Simulation summary

Crystal & Case & Functional & Remark & Result \\
\hline
CH₃CH₂C(O)CHCHCHCH(a) → CH₃CHC(O)CHCHCHCH(a) + H(a) on the Ir(111) facet & - & optB88-vdW//rev-vdW-DF2 & not checked against measurements & reaction energy E_rxn, non-interacting separate adsorbates -0.34 eV \\
the reaction Al(N(CH3)2)3I* → Al(N(CH3)2)3* + I* on Al-terminated Al3Ti(110) & - & optB88-vdW//rev-vdW-DF2 & this method puts whole depositions too far uphill & reaction energy E_rxn, non-interacting separate adsorbates -0.38 eV \\
amorphous Ta₂O₅ with 4.7 OH/nm² & reaction [C2H5O]* + Ru(tmm)(CO)3 → [C2H5O]Ru(tmm)(CO)2* + CO (Ru(tmm)(CO)3 = tricarbonyl(trimethylenemethane)ruthenium) at a full inhibitor layer of ethanol (bound by EtOH + OH* → C2H5O* + H2O; 4.7 per nm²), less one molecule per cell,, A = 1.27 nm² per cell & optB88-vdW//r²SCAN+rVV10 & not checked against measurements; one patch of a glass that a learned potential made; the slab has a lower form & adsorbed-product state energy with respect to the isolated reactants 0.62 eV; ΔE, separated reactants → separated products 0.83 eV \\
amorphous Al₂O₃ with 7.2 OH/nm² & reaction Mo(C6H6)2 → Mo(C6H6)* + C6H6 at a full inhibitor layer of bis(dimethylamino)dimethylsilane (bound by SiMe2(NMe2)2 + H* → SiC4H12N* + C2H7N; 1.8 per nm²), less one molecule per cell,, A = 1.11 nm² per cell & HSE06-D3(BJ)//r²SCAN+rVV10 & not checked against measurements; a structure isn't fully relaxed; one patch of a glass that a learned potential made; the slab has a lower form & ΔE, separated reactants → separated products 1.59 eV \\
otherwise clean Si(001)-(2×1) with one P substituent in the nearest equivalent top site unbonded to the site & reaction BH2* → BH* + H* (decomposition of an adsorbed fragment; the group's H moves to a surface Si atom that is three or more bonds from its site, and its B atom bonds to a surface Si atom that is two bonds from its site) at the two atoms of one dimer (Si-BH2 and Si-H), A = 2.36 nm² per surface cell & r²SCAN+rVV10 & not checked against measurements; a bare dimer is flat rather than buckled in some state; the surface rearranged as it relaxed & reaction energy (negative = exothermic) -0.58 eV; ΔEr to the product at the lowest-energy site found -0.75 eV \\
CH₂CCCHCHCHCO(a) → CH₂CCCHCHCH(a) + CO(a) on the rhodium (211) surface & - & optB88-vdW//rev-vdW-DF2 & not checked against measurements & reaction energy E_rxn, non-interacting separate adsorbates -0.71 eV \\
the reaction Ni(CH2CHCH2)(Cp)* → Ni(Cp)* + CH2CHCH2* on Ni(111) & - & r²SCAN+rVV10//rev-vdW-DF2 & this method puts whole depositions too far uphill & reaction energy E_rxn, non-interacting separate adsorbates -1.71 eV \\
Ru–acac bond cleavage in Ru(acac)2 adsorbed on Ru(101̄1) yielding surface-bound Ru(acac) and acac fragments & acac: acetylacetonate & rev-vdW-DF2 & this method puts whole depositions too far uphill; close to its periodic image, so may depend on the cell's size & reaction energy E_rxn, non-interacting separate adsorbates -0.66 eV \\
amorphous HfO₂ with 6.7 OH/nm² & reaction O-H* + MoCl5 → O-MoCl4* + HCl, A = 1.19 nm² per cell & r²SCAN+rVV10 & not checked against measurements; one patch of a glass that a learned potential made & ΔE_rxn (separated reactants → separated products, surface annealed) -2.19 eV \\
elementary step N₂H₄* + Br* → NH₂NH* + HBr* on Mo(110) & - & RPBE//rev-vdW-DF2 & not checked against measurements & reaction energy E_rxn, non-interacting separate adsorbates 1.36 eV \\
CHC* dissociation to C2* + H* on the NiAl(110) surface exposing both Al and Ni & - & r²SCAN+rVV10//rev-vdW-DF2 & not checked against measurements & reaction energy E_rxn, non-interacting separate adsorbates 0.23 eV \\
the reaction SiH3SiH2SiH2* → SiH2SiH2* + SiH3* on Si/Ti-terminated C54-TiSi2(131) (axes a < b < c) & - & RPBE//rev-vdW-DF2 & not checked against measurements; a bond is so stretched that an adsorbate may be little more than its pieces & reaction energy E_rxn, non-interacting separate adsorbates -0.66 eV \\
CHOH* dissociation to COH* + H* on the IrAl(110) surface exposing both Al and Ir & - & RPBE//rev-vdW-DF2 & not checked against measurements & reaction energy E_rxn, non-interacting separate adsorbates -0.20 eV \\
reaction SiC* → C* + Si* on Si-terminated CoSi2(111) & - & RPBE//rev-vdW-DF2 & not checked against measurements; the surface itself rearranges & reaction energy E_rxn, non-interacting separate adsorbates 0.38 eV \\
reaction SiC* → C* + Si* on Co/Si-terminated CoSi(100) & - & optB88-vdW//rev-vdW-DF2 & not checked against measurements; the surface itself rearranges & reaction energy E_rxn, non-interacting separate adsorbates 0.63 eV \\
glassy Si₂N₂O & reaction Si-O + H2O → Si-OH + H-O of one molecule with one Si-O bond, at one Si–O–Si linkage of 122°, 1.63 Å breaking bond selected for a low-energy saddle point, target Si bonded to 3 O and 1 N, leaving O to 2 Si & r²SCAN on r²SCAN+rVV10 geometries & the same calculation in r2SCAN+rVV10 missed its lab check on reaction energies; a learned potential made the glass; the attacked bond doesn't fully break & energy change on reaction, starting from the free gas and the gas-free glass (negative when favoured) -0.34 eV \\
reaction between adsorbed H₂O and one oxygen adatom giving 2 surface-bound OH species on the aluminum-terminated (110) face of Al₃Ta & - & RPBE//rev-vdW-DF2 & not checked against measurements & reaction energy E_rxn, non-interacting separate adsorbates -0.88 eV \\
otherwise H-covered Ge(001) with a (2×1) reconstruction & reaction SiH2Cl* → SiH* + HCl(g) (elimination from an adsorbed fragment; the group's Cl leaves with one of its own H atoms) at the two atoms of one dimer (Ge-SiH2Cl and Ge-H), A = 2.56 nm² per surface cell & ωB97M-V//r²SCAN+rVV10 with a CCSD(T) cluster correction & not checked against measurements & reaction energy to the separated products 2.78 eV; E_rxn, adsorbed final state, no desorption 2.56 eV; ΔE_des of the gaseous product 0.23 eV \\
reaction SiBr* → Br* + Si* on Si-terminated TiSi(210) (axes b < c < a) & - & r²SCAN+rVV10//rev-vdW-DF2 & not checked against measurements & reaction energy E_rxn, non-interacting separate adsorbates -0.33 eV \\
amorphous TiO₂ with 4.1 OH/nm² & reaction MoO2Br2 → MoO2Br* + Br*, A = 1.46 nm² per cell & HSE06-D3(BJ)//r²SCAN+rVV10 & not checked against measurements; one patch of a glass that a learned potential made & adsorbed-product state energy with respect to the isolated reactants -1.47 eV \\
cleavage of fluorine from surface-bound CF₃CCHC(CF₂)O, with CF₂CCHC(CF₂)O and F both staying adsorbed, on θ-CuAl₂(001) terminated by aluminum & - & r²SCAN+rVV10//rev-vdW-DF2 & not checked against measurements & reaction energy E_rxn, non-interacting separate adsorbates -1.03 eV \\
organosilicate glass (SiCOH) with two methyl groups to three Si (modelled as Si27C18O45H54) & reaction Si-CH3 + HBr → Si-Br + CH4 of one molecule with one Si-CH3 bond, at one 1.85 Å bond picked for a low transition state, with the attacked Si bonded to 3 O and 1 C, and the leaving C to 3 H and 1 Si at angles of 110°, 111° and 112° to the bond & r²SCAN+rVV10 & this method missed its lab check on reaction energies; the glass is a bond-switching model & E(reacted glass) + E(gas-phase by-product) − E(pristine glass) − E(gas-phase reactant) -1.09 eV \\
CH₃CH(CH₃)OH* dissociation to CH₃CH(CH₃)O* + H* on the TiN(100) surface exposing both N and Ti & - & optB88-vdW//rev-vdW-DF2 & not checked against measurements & reaction energy E_rxn, non-interacting separate adsorbates -0.37 eV \\
H-covered Si(001)-2×1 & reaction BH3(g) + H* → BH2* + H2(g) (exchange with a surface group; the two bonds swap partners) at a surface Si atom, 2.36 nm² cell & ωB97M-V//r²SCAN+rVV10 & not checked against measurements; other bonds change too & energy of reaction between isolated reactants and isolated products 0.10 eV \\
the reaction Si3H8* → SiH3SiH2SiH2* + H* on Ni/Si-terminated NiSi(010) (axes b < a < c) & - & rev-vdW-DF2 & not checked against measurements; an adsorbate has partly split & reaction energy E_rxn, non-interacting separate adsorbates -0.55 eV \\
SiH(a) → H(a) + Si(a) on the NiSi₂(111) surface terminated by Si & - & RPBE//rev-vdW-DF2 & not checked against measurements & reaction energy E_rxn, non-interacting separate adsorbates -0.33 eV \\
the reaction Al(CH3CH(CH3)O)(C2H5)* → Al(CH3CH(CH3)O)* + C2H5* on Al-terminated γ-TiAl(110) & - & r²SCAN+rVV10//rev-vdW-DF2 & this method puts whole depositions too far uphill; the slab's lower magnetic state isn't used & reaction energy E_rxn, non-interacting separate adsorbates 0.93 eV \\
elementary step MoNI₂* → MoI₂* + N* over Mo/N-terminated β-Mo₂N(001) & - & optB88-vdW//rev-vdW-DF2 & this method puts whole depositions too far uphill; the program warned about an electronic state & reaction energy E_rxn, non-interacting separate adsorbates 0.06 eV \\
bond scission of adsorbed CH₃NH₂ that gives CH₃* and NH₂* on Si-terminated MoSi₂(112) with the tetragonal crystal structure & - & RPBE//rev-vdW-DF2 & not checked against measurements & reaction energy E_rxn, non-interacting separate adsorbates -1.25 eV \\
amorphous SiO2 with 4.1 Si-CH3 per nm² & reaction aniline → NHPh* + H* (by N-H scission, opening one of the surface's Si-O bonds), 1.45 nm² cell & optB88-vdW//r²SCAN+rVV10 & not checked against measurements; may include the release of crowding strain; one patch of a glass that a learned potential made; the slab may have a lower form & adsorbed-product state energy with respect to the isolated reactants -0.42 eV \\
surface reaction SiCH₃* → CH₃* + Si* on the Si-terminated NbSi₂(101̄2) surface & - & optB88-vdW//rev-vdW-DF2 & not checked against measurements & reaction energy E_rxn, non-interacting separate adsorbates 0.18 eV \\
reaction Hf(N(CH3)2)N* + H* → HfN* + HN(CH3)2* on Hf/N-terminated HfN(100) & - & r²SCAN+rVV10//rev-vdW-DF2 & this method puts whole depositions too far uphill; the program warned about an electronic state & reaction energy E_rxn, non-interacting separate adsorbates 1.40 eV \\